| crystal | space group | case | functional | remark | result |
|---|---|---|---|---|---|
| ZrSnSe3Te | - | sheet, on the lattice of ZrTiSe3Te | DFT (r2SCAN) | - | density of states within about 0.2 eV of the Fermi level 0.162 states/eV per atom |
| TaNbW2C4 | P2/m | -1% biaxial strain in the (100) plane | PET-OMat-S (machine-learned potential) | - | energy relative to the unstrained cell 3.633 meV/atom; mean in-plane stress, positive in tension -5.330 GPa |
| Ba3 O9 Ti2 Zr1 | No. 99 | - | RPBE | - | mean electron mass 0.67 m_e |
| B2 Gd1 Re2 | No. 70 | - | PBE+U | - | energy of formation -0.21 eV/atom |
| PdFeZn2 | P4/mmm | - | DFT (PBE) | - | net moment 0.55 μB/atom |
| C1 Hf1 N1 W1 | No. 123 | - | SevenNet-l3i5 (machine-learned potential) | - | shear modulus (Hill average) 88.71 GPa; Young's modulus (Hill average) 240.2 GPa; elastic constant C11 380.5 GPa; elastic constant C12 259.8 GPa; elastic constant C13 126.5 GPa; elastic constant C33 693.3 GPa |
| YCI | - | sheet, +1% uniaxial strain along a shortest lattice vector | DFT (PBE) | - | lattice constant a 3.950 Å; lattice constant b 7.320 Å; mean distance to the nearest neighbour 2.261 Å; height between the outermost atoms 6.929 Å; shortest distance from C to its first shell of neighbours 1.327 Å; longest distance from C to its first shell of neighbours 1.327 Å |
| Ge5 Si9 | No. 8 | - | Tersoff (force field) | without LO-TO splitting | top optical phonon 523 cm-1 |
| Se1 Te1 W1 | No. 156 | - | r2SCAN+rVV10 | doubtful | density of states within about 0.2 eV of the Fermi level 0.261 states/eV per atom |
| Ge1 O8 Zr3 | No. 121 | uniaxial [110] strain of +1% | rigid-ion Morse (force field) | - | energy relative to the unstrained cell 0.642 meV/atom; uniaxial stress, positive in tension 1.863 GPa |
| Br2 Cu1 F1 Ta1 | No. 47 | - | DFT (PBEsol) | - | volume 20.4 Å³/atom |
| Co1 Cu2 In1 | No. 123 | - | DFT (PBEsol) | - | computed band gap 0.00 eV |